Calculated properties

When Zn₅Se₂Te₃ [I-4m2, #119] (-1.5% uniaxial strain parallel to [001]) is calculated with PBE, the atomic volume is 27.0 Å³ per atom.

We ran r2SCAN on PbCuPF [P4/mmm, #123] and found that its atomic volume is 18.8 Å³ per atom.